Simulation summary

[r2SCAN+rVV10] Xe/graphene (single atom, free-standing sheet, C₆-ring vacancy with its 6 edge atoms replaced by O), translocation transition state: maximum guest harmonic frequency in the rigid-sheet approximation = 140 1/cm, 2nd highest harmonic vibrational frequency of the guest (sheet fixed) = 139 1/cm
[r2SCAN-D4//ωB97X-D3(BJ)] an intermediate of the gas-phase insertion SiH2Cl2 + SiH2 → SiH3SiHCl2, singlet, with both the old and the new bonds, off the path (remark: not checked against measurements): H_rel (298 K, separated reactants as zero) = -106.8 kJ/mol
[r2SCAN+rVV10] lone silver atom on a free-standing one-layer 1T-PtS₂ membrane with one missing S atom in the top face, as adsorbed, incident from above (remark: this method missed its lab check): signed height from the midplane of the layer, positive above = 1.72 Å
[transition-state theory on rev-vdW-DF2//r2SCAN+rVV10] Si(111) surface with all other surface sites capped by H, reaction CH3* + H* → CH4(g) (recombinative desorption) at two neighbouring top atoms (Si-CH3 and Ge-H), slab model with a 1.15 nm² lateral cell (remark: r2SCAN+rVV10 missed its lab check on barriers; a state with two lone dangling bonds may have a lower, spin-polarized form): decadic logarithm of the kinetic constant for passing over the barrier, k in s⁻¹, at 400 °C = -5.5, decadic logarithm of the kinetic constant for passing over the barrier, k in s⁻¹, at 600 °C = -1.2, decadic logarithm of the kinetic constant for passing over the barrier, k in s⁻¹, at 800 °C = 1.5, decadic logarithm of the kinetic constant for passing over the barrier, k in s⁻¹, at 1000 °C = 3.4
[r²SCAN] amorphous indium gallium zinc oxide with an atomic ratio of In:Ga:Zn = 5:1:6, O atom (bonded to 4 In; 3.10 Å from the defect) at interstitial H (charge +1; as a hydroxyl; nearest metals Zn at 2.4 Å, Zn at 2.4 Å, In at 2.5 Å, Zn at 2.8 Å and In at 2.9 Å) (remark: not checked against measurements; a learned potential made the glass; without the cell's charged background, about 0.2 eV higher per unit of positive charge; with the core hole its sign may differ): O 1s binding energy shift without final-state effects, relative to the O average in the defect-free film = -0.02 eV, initial-state O 1s core-level binding energy shift relative to the same atom in the defect-free structure = 0.01 eV
[ωB97X-D3(BJ)] gaseous MoCl(OMe)⁺, quartet, cation of: chloro(methoxo)molybdenum: Mo-Cl internuclear distance = 2.189 Å, Mo-O internuclear distance = 1.765 Å, Cl–Mo–O angle = 141 degrees
[r²SCAN] β-gallia, C(O)–Hᵢ pair, charge +3, at a 3-fold site of O, C1 but nearly Cs symmetry, local vibrational mode: the 4th highest of 5: proportion of the vibrational mode's kinetic energy localised on the carbon of the defect = 0.64, fractional contribution to the kinetic energy of the mode from one oxygen atom located 1.45 Å from the defect carbon = 0.17, fractional contribution to the kinetic energy of the mode from one oxygen atom located 1.46 Å from the defect carbon = 0.16
[RPBE-D3//r2SCAN+rVV10] MoOCl₄ adsorption on OH- and H-covered Si(100)-2×1, one OH and one H per dimer, all OH on the same side of the row, coverage 0.85 per nm², reacted: split into MoCl4 (on O) and O (on Si), 1 Mo-O bond opened (remark: not checked against measurements; other products may be lower): adsorption energy of the reacted state relative to the gas-phase molecule (negative if exothermic) = -2.16 eV
[ωB97M-V/SMD//B3LYP-D4] second intermediate in the cleavage of the Si–O bond of the SiO₂ cluster model SiF₃-OSiH₃ by HF₂⁻ in aqueous solution, 3 further explicit waters, etchant at 1 mol/L, associative path; at this point: adduct: Si(central)–O(leaving) Wiberg index = 0.49, IAO-derived charge of the silicon center = 1.99 e, leaving-oxygen IAO charge = -0.98 e
[PBEsol + transition-state theory with r2SCAN vibrations] the Pt adatom on Si-terminated I4/mmm Pt2Si(001), ideal cut, lowest-energy termination (remark: the same calculation in r2SCAN missed its lab check on pure metals' adatoms; this ideal face wouldn't be stable in equilibrium): base-10 logarithm of the defect diffusion coefficient (cm²/s) at 300 °C = -8.7, log10 surface mass diffusivity δD [cm³/s], stoichiometric crystal, 100 °C = -24.7, log10 surface mass diffusivity δD [cm³/s], stoichiometric crystal, 300 °C = -19.5, log10 surface mass diffusivity δD [cm³/s], stoichiometric crystal, 400 °C = -18.1
[r2SCAN+rVV10] a free-standing (110) film of 4 cation layers cut from polar orthorhombic (Pmn21) HfO2, indexed on a 3.4 × 5.1 × 3.8 Å cell, bare (remark: not checked against measurements): cation sublattice layer spacing L1–L2 (L1 at the surface, both faces averaged) = 2.804 Å, cation sublattice layer spacing L2–L3 (L1 at the surface, both faces averaged) = 2.845 Å
[PBE0-D3(BJ)//ωB97X-D3(BJ)] gas-phase dissociative ionization e⁻ + Si(OH)3(OEt) → Si(OH)3 + OEt⁺ (rearranged) + 2 e⁻ (remark: not checked against measurements): thermochemical onset at 0 K = 11.38 eV
[B2GP-PLYP-D3(BJ)//ωB97X-D3(BJ)] WCl₄(OH₂)⁺ formation from gas-phase WCl₅(OH₂) (e⁻ + WCl₅(OH₂) → WCl₄(OH₂)⁺ + Cl + 2e⁻) (remark: not checked against measurements): thermochemical onset at 0 K = 10.35 eV
[transition-state theory on HSE06-D3(BJ)//r2SCAN+rVV10] methylated amorphous SiO2 (a model of SiOCH), with 2.8 Si-CH3 and 1.4 OH per nm², tetrakis(dimethylamido)titanium adsorbed, 1.45 nm² cell (remark: not checked against measurements; one patch of a glass that a learned potential made; the slab may have a lower form): Ea(molecular desorption, 250 °C) in the Arrhenius rate law = 0.92 eV, log10 of the rate coefficient for molecular desorption in s⁻¹ at 150 °C = 8.4, log10 of the rate coefficient for molecular desorption in s⁻¹ at 250 °C = 10.5, log10 of the rate coefficient for molecular desorption in s⁻¹ at 350 °C = 12.0, log10 of the rate coefficient for molecular desorption in s⁻¹ at 450 °C = 13.0
[r2SCAN + Boltzmann transport with a constant mean free path] Ca₂Pt₂Ge (C2/c), r²SCAN geometry, b < c < a setting (remark: not checked against measurements): [ρ(B) − ρ(0)]/ρ(0) (orbital, B ⊥ J, mean of three axes, Bλ = 100 T nm) = 2.0 %, [ρ(B) − ρ(0)]/ρ(0) (orbital, B ⊥ J, mean of three axes, Bλ = 1000 T nm) = 53 %, orbital contribution to the longitudinal magnetoresistance at Bλ = 100 T nm, averaged over x, y and z = 1.2 %, orbital contribution to the longitudinal magnetoresistance at Bλ = 1000 T nm, averaged over x, y and z = 32 %
[r2SCAN+rVV10] rearranged, initially bare β-Si₃N₄(0001) with 1.3 N/nm² each replaced by 3 F, periodic surface cell, 1.50 nm² in area (remark: a rebuilt layer, which a real surface needn't reach; from a provisional projection): average Si-N back-bond ICOHP before surface modification (bonds that stay intact, surface Si that receives 1 added F) = -7.63 eV, average Si-N back-bond ICOHP after surface modification (unbroken bonds, surface Si with 1 added F) = -8.10 eV